First-principles data

Crystal & Space group & Case & Theory & Electronic density of states near the Fermi level (within about 0.4 eV) [states/eV per atom] \\
\hline
Ca2AgZn4Ge3 & P-4m2 & neutral Ag-on-Zn antisite (site 3 of 3), 30-atom cell & DFT-HSE06 & 0.227 \\